Crystal; Space group; Method; Result
In₂Pd₉La; P4/mmm, tetragonal; r2SCAN; "lanthanum 5d density of states at the Fermi energy per eV per lanthanum atom 0.33; lanthanum 4f density of states at the Fermi energy per eV per lanthanum atom 0.026; palladium 4d density of states at the Fermi energy per eV per palladium atom 0.53; indium 5s density of states at the Fermi energy per eV per indium atom 0.16; indium 5p density of states at the Fermi energy per eV per indium atom 0.12"
Cu₆RhMg₁₂; Im3̄, cubic; r2SCAN; "rhodium 4d density of states at the Fermi energy per eV per rhodium atom 0.28; copper 3d density of states at the Fermi energy per eV per copper atom 0.042"
AlZn₄Ag₆; Cmcm, orthorhombic; r2SCAN; "silver 4d density of states at the Fermi energy per eV per silver atom 0.034; zinc 3d density of states at the Fermi energy per eV per zinc atom 0.004; aluminum 3p density of states at the Fermi energy per eV per aluminum atom 0.39"
PdRh₂CoLa₈; P2/m, monoclinic; r2SCAN; "lanthanum 5d density of states at the Fermi energy per eV per lanthanum atom 0.96; lanthanum 4f density of states at the Fermi energy per eV per lanthanum atom 0.087; cobalt 3d density of states at the Fermi energy per eV per cobalt atom 0.35; rhodium 4d density of states at the Fermi energy per eV per rhodium atom 0.14; palladium 4d density of states at the Fermi energy per eV per palladium atom 0.088"
Zn₂AuLaGe; I4mm, tetragonal; r2SCAN; "lanthanum 5d density of states at the Fermi energy per eV per lanthanum atom 0.88; lanthanum 4f density of states at the Fermi energy per eV per lanthanum atom 0.11; gold 5d density of states at the Fermi energy per eV per gold atom 0.075; zinc 3d density of states at the Fermi energy per eV per zinc atom 0.008; germanium 4s density of states at the Fermi energy per eV per germanium atom 0.029; germanium 4p density of states at the Fermi energy per eV per germanium atom 0.23"
NiSrGe; Pnma, orthorhombic; r2SCAN; "strontium 4d density of states at the Fermi energy per eV per strontium atom 0.32; nickel 3d density of states at the Fermi energy per eV per nickel atom 0.62; germanium 4s density of states at the Fermi energy per eV per germanium atom 0.027; germanium 4p density of states at the Fermi energy per eV per germanium atom 0.54"
GaCoLa₅; C2/c, monoclinic; r2SCAN; "lanthanum 5d density of states at the Fermi energy per eV per lanthanum atom 0.77; lanthanum 4f density of states at the Fermi energy per eV per lanthanum atom 0.094; cobalt 3d density of states at the Fermi energy per eV per cobalt atom 0.41; gallium 4s density of states at the Fermi energy per eV per gallium atom 0.020; gallium 4p density of states at the Fermi energy per eV per gallium atom 0.40"
ordered Ba₀.₂Ca₀.₈Au; P4/mmm, tetragonal; r2SCAN; "barium 5d density of states at the Fermi energy per eV per barium atom 1.00; calcium 3d density of states at the Fermi energy per eV per calcium atom 0.59; gold 5d density of states at the Fermi energy per eV per gold atom 0.048"
Mg₃Ca; P6₃/mmc, hexagonal; r2SCAN; calcium 3d density of states at the Fermi energy per eV per calcium atom 0.80
Cu₆YGe₂; P4/mmm, tetragonal; r2SCAN; "yttrium 4d density of states at the Fermi energy per eV per yttrium atom 0.72; copper 3d density of states at the Fermi energy per eV per copper atom 0.11; germanium 4s density of states at the Fermi energy per eV per germanium atom 0.056; germanium 4p density of states at the Fermi energy per eV per germanium atom 0.28"
double perovskite ReYBa₂O₆; -; r2SCAN; "barium 5d density of states at the Fermi energy per eV per barium atom 0.090; yttrium 4d density of states at the Fermi energy per eV per yttrium atom 0.052; rhenium 5d density of states at the Fermi energy per eV per rhenium atom 2.29; oxygen 2p density of states at the Fermi energy per eV per oxygen atom 0.23"
Pt₇InGe₂Bi₂; I4/mmm, tetragonal; r2SCAN; "platinum 5d density of states at the Fermi energy per eV per platinum atom 0.38; indium 5s density of states at the Fermi energy per eV per indium atom 0.35; indium 5p density of states at the Fermi energy per eV per indium atom 0.22; germanium 4s density of states at the Fermi energy per eV per germanium atom 0.052; germanium 4p density of states at the Fermi energy per eV per germanium atom 0.56; bismuth 6s density of states at the Fermi energy per eV per bismuth atom 0.050"